Task: estimate the LDA result for a van der Waals stack of 5 MoS2 monolayers in AbA-BcB-AbA-BaB-AcA registry (atomic planes listed from the bottom, A/B/C for anions and a/b/c for cations) (remark: not checked against measurements).
Answer: perpendicular separation of neighbouring atomic planes across the gap between layers 1 and 2 from the bottom 2.893 Å, perpendicular separation of neighbouring atomic planes across the gap between layers 2 and 3 from the bottom 2.897 Å, perpendicular separation of neighbouring atomic planes across the gap between layers 3 and 4 from the bottom 2.929 Å and perpendicular separation of neighbouring atomic planes across the gap between layers 4 and 5 from the bottom 2.895 Å

Task: estimate the rev-vdW-DF2 result for 4L-WS2 (AbA BcB CaC AcA) (atomic planes listed from the bottom, A/B/C for anions and a/b/c for cations) (remark: not checked against measurements).
Answer: perpendicular separation of neighbouring atomic planes across the gap between layers 1 and 2 from the bottom 3.051 Å, perpendicular separation of neighbouring atomic planes across the gap between layers 2 and 3 from the bottom 3.050 Å and perpendicular separation of neighbouring atomic planes across the gap between layers 3 and 4 from the bottom 3.056 Å

Q: What does rev-vdW-DF2 give for WSe2 (4 layers, AbA/BaB/AcA/CaC polytype) (atomic planes listed from the bottom, A/B/C for anions and a/b/c for cations) (remark: not checked against measurements)?
A: The perpendicular separation of neighbouring atomic planes across the gap between layers 1 and 2 from the bottom is 3.176 Å, the perpendicular separation of neighbouring atomic planes across the gap between layers 2 and 3 from the bottom is 3.185 Å and the perpendicular separation of neighbouring atomic planes across the gap between layers 3 and 4 from the bottom is 3.175 Å.

Task: estimate the LDA result for a 5-layer stack of BN in Ab Ca Ac Ca Ab stacking (atomic planes listed from the bottom, A/B/C for anions and a/b/c for cations) (remark: not checked against measurements).
Answer: perpendicular separation of neighbouring atomic planes across the gap between layers 1 and 2 from the bottom 3.224 Å, perpendicular separation of neighbouring atomic planes across the gap between layers 2 and 3 from the bottom 3.248 Å, perpendicular separation of neighbouring atomic planes across the gap between layers 3 and 4 from the bottom 3.248 Å and perpendicular separation of neighbouring atomic planes across the gap between layers 4 and 5 from the bottom 3.224 Å